Computed values

Calculations on the (321) surface of ZnBe3Te4 (I-43m) with r2SCAN (remark: perhaps lowered by a distortion) yield a surface energy of 0.59 J/m2. Calculations on Be2P4SiSn (I-4) with r2SCAN yield a V/N of 18.2 Å3/atom. Calculations on Ga2NiZn (P4_2/mnm) with r2SCAN, from the optical spectrum yield a Drude plasma energy ħω_p of 3.88 eV. Calculations on a (10-1) slab of Cl6TlV (C2/c) with r2SCAN+rVV10 yield a surface energy of 0.18 J/m2. With r2SCAN, we obtain for a (10-12) slab of B4LaW (P6/mmm) a WF of 3.43 eV. With Eliashberg theory (on r2SCAN's linear response, with PBEsol's spin-orbit correction), we obtain for In6Te5 (R-3m) (spin-orbit: if heavy) an isotropic Eliashberg T_c of 2.4 K, a r2SCAN superconducting critical temperature from the anisotropic Eliashberg equations with any spin–orbit coupling (SOC) correction applied of 2.4 K, a dimensionless e-ph coupling constant of 0.75, a r2SCAN logarithmically averaged phonon energy ħω_log, with the spin-orbit coupling correction if any of 6.9 meV, a Sommerfeld coefficient γ (r2SCAN, SOC-corrected where applicable) of 15.07 mJ/(mol K²) and a clean-limit London penetration depth (r2SCAN, with any spin-orbit correction) of 99 nm. With r2SCAN, we obtain for a (331) slab of V2W (Fd-3m) a WF of 3.92 eV. With r2SCAN, we obtain for NaCl-type americium(II) oxide a bulk modulus B_0 of 117 GPa. With HSE06+D3, we obtain for Sn2O3 (R-3) a calculated smallest direct band-gap energy E_g,dir of 3.57 eV, a density of 5.81 g/cm³ and an E_compound − E_competing phases of 100 meV atom⁻¹. With r2SCAN, of the electrons alone, at long wavelengths, we obtain for Al2Ti3Si2O13 (P312) an optical anisotropy Δn of 0.220 and a real part of the refractive index of 2.004. Calculations on La3Sc2Ga3O12 garnet with HSE06 yield a calculated electronic band gap of 5.02 eV. With r2SCAN+rVV10, we obtain for a (10-14) slab of HfMgN2 (R-3m) an ionisation energy of 4.26 eV. With HSE06, we obtain for O9Pb2Re2 (I-4) a calculated electronic band gap of 3.71 eV. Calculations on double perovskite bismuth nickel manganese oxide (P2_1/c) with r2SCAN+U yield a shear modulus G of 68 GPa and a Young's modulus (Y) of 177 GPa. With Slack's formula on r2SCAN's elastic constants, we obtain for GaGeN3Zn (P2_1) a lattice thermal conductivity at room temperature from the Slack model of 11.1 W m-1 K-1. With r2SCAN, we obtain for Nb9OTa (P4/mmm) a density of 9.25 g/cm³, an E_compound − E_competing phases of 120 meV atom⁻¹, a cohesive energy E_c of 6.53 eV per atom and a DOS at E_F of 0.99 per eV per atom. With DD-r2SCANH, we obtain for magnesium carbodiimide (MgCN2) (R-3m) a calculated electronic band gap of 6.60 eV. With r2SCAN, we obtain for F33Ho8Na9 (P1) a heat of formation of -3.97 eV per atom. Calculations on Nd2Ge2O7 (Fd-3m) with HSE06 (remark: 4f levels left out) yield a calculated smallest direct band-gap energy E_g,dir of 4.53 eV and a calculated energy gap including spin-orbit interaction of 4.32 eV. Calculations on BMoO3 (P6_322) with r2SCAN+U yield a site magnetic moment (max.) of 1.82 μB, a J_s of 0.00 T and an energetic preference for ferromagnetism over the lowest-lying alternative ordering of -5 meV per magnetic atom. Calculations on Al2O6W (P-31m) with DD-r2SCANH with spin-orbit coupling yield a calculated electronic band gap of 4.37 eV. Calculations on a (201) slab of lithium cobaltate (LiCoO2) (Pnma) (NSP calculation) with r2SCAN yield a surface energy of 1.92 J/m2. With r2SCAN, we obtain for CaCo2H6La (Fm-3m) a magnetic moment per atom of 0.00 Bohr magnetons per atom. Calculations on Cu2GeNiO4 (C2/m) with HSE06 yield a heat of formation of -1.23 eV per atom.